According to HSE06, a Rh dopant on a Sn site (Rh_Sn) in rutile tin dioxide in #136 (charge 0, spin 1/2, about D2h symmetry, nucleus: Sn with 6 O at 2.05 to 2.10 Å, 3.7 Å from the atom with the most spin, mean of 4 alike) (remark: the isotropic part lacks core polarization) has an a_iso(¹¹⁹Sn) of 31.6 MHz and a ¹¹⁹Sn dipolar hyperfine coupling T (A∥ = a_iso + 2T) of 0.91 MHz.